Calculated properties

| crystal | symmetry | theory | result | measured |
|---|---|---|---|---|
| InCl | Pm-3m, cubic | r²SCAN+rVV10 | formation enthalpy -1.0 eV atom⁻¹ | InCl (cubic, P213): formation enthalpy = -186.2 kJ/mol (298 K) |
| HfNi4Cu | F-43m | r2SCAN | volume per atom 12 Å3/atom | - |